Computed values

Q: What does r2SCAN meta-GGA give for LiO [P63/mmc, no. 194] (initially wurtzite) (remark: doubtful)?
A: The avg. Fermi velocity v_F is 1.868 10⁵ m/s.

Q: What does MGGAC give for WAgCoCu [F-43m, no. 216]?
A: The avg. Fermi velocity v_F is 3.346 10⁵ m/s and the spin polarisation near the Fermi level is -33.05 %.

Q: What does BEEF-vdW give for AgSnBi [I4mm, no. 107] (remark: doubtful)?
A: The avg. Fermi velocity v_F is 8.123 10⁵ m/s.

Q: What does r2SCAN meta-GGA give for SrZnSn [P-6m2, no. 187] (at the lattice parameters of SrAgSn) (remark: doubtful)?
A: The avg. Fermi velocity v_F is 6.557 10⁵ m/s.

Task: estimate the r2SCAN meta-GGA result for YbPd2Pt [P4/mmm, no. 123] (biaxial ε_∥ = +0.8%, (001) plane) (remark: doubtful).
Answer: avg. Fermi velocity v_F 0.704 10⁵ m/s

Task: estimate the vdW-DF3-opt2 result for NbS [P4/nmm, no. 129] (remark: doubtful).
Answer: avg. Fermi velocity v_F 4.508 10⁵ m/s

Task: estimate the MS2 result for HfAuCuIn [F-43m, no. 216] (remark: doubtful).
Answer: avg. Fermi velocity v_F 7.076 10⁵ m/s

Q: What does DFT-LDA give for L21 FeCo2Ge?
A: The avg. Fermi velocity v_F is 1.814 10⁵ m/s, the spin polarisation near the Fermi level is -71.27 % and the largest on-site spin moment is 2.655 Bohr magnetons.

Task: estimate the r²SCAN+rVV10 result for CrS [P63/mmc, no. 194] (remark: not the ground state; doubtful).
Answer: avg. Fermi velocity v_F 2.889 10⁵ m/s

Q: What does DFT-LDA give for Lu2ZnSi [P4/mmm, no. 123]?
A: The avg. Fermi velocity v_F is 4.610 10⁵ m/s.

Task: estimate the WC result for PdAgGa2 [P4/mmm, no. 123] (remark: doubtful).
Answer: avg. Fermi velocity v_F 8.582 10⁵ m/s

Q: What does DFT (PBEsol) give for PtGe [P63/mmc, no. 194] (remark: doubtful)?
A: The avg. Fermi velocity v_F is 7.829 10⁵ m/s.